DFT results

Crystal & Symmetry & System & Method & Remark & Band gap by PBEsol+U+V [eV] \\
\hline
Ba$_{4}$Sm$_{4}$Zn$_{2}$Ni$_{2}$Mn$_{2}$Fe$_{2}$O$_{21}$ & P$\bar{4}$m2 & element: Ni & PBEsol+U+V (U and V by linear response) & 4f levels left out & 1.02 \\